Simulation summary

orthorhombic Al3InSb4 (Amm2, No. 38), uniaxial ε_[001] = +2%, ε⊥ = 0 by DFT-PBE -> computed smallest direct gap 0.506 eV
monoclinic ZnHgS2 (P2, No. 3), uniaxial strain ∥ [001]: +2.4% by DFT-PBEsol -> volume 19.9 Å³/atom
monoclinic TiHfSi2O8 (Pm, No. 6), -1% isotropic strain within the (001) plane by DFT-PBE -> energy relative to the unstrained cell 2.404 meV/atom, mean in-plane stress, positive in tension -3.656 GPa
orthorhombic Fe3B (Pnma) by DFT-PBEsol -> volume 9.3 Å³/atom
orthorhombic Al6MoTi (Cmmm, No. 65) by PET-MAD-S 1.6 (machine-learned potential) -> lowest optical phonon at the zone centre (negative if imaginary) 148.6 cm⁻¹
orthorhombic SnAuCuPd (Pmm2, No. 25), -2.4% isotropic strain within the (100) plane by MACE-MPA-0 (machine-learned potential) -> energy relative to the unstrained cell 7.847 meV/atom, mean in-plane stress, positive in tension -3.364 GPa
WMoSe4 (P-6m2), +1.2% biaxial strain in the (0001) plane by GFN1-xTB (tight binding) (remark: without LO-TO splitting) -> top optical phonon 300 cm-1
orthorhombic VTiSi2 (Pmm2, No. 25), +2.4% isotropic strain within the (010) plane by DFT-r2SCAN (remark: doubtful) -> energy relative to the unstrained cell 7.762 meV/atom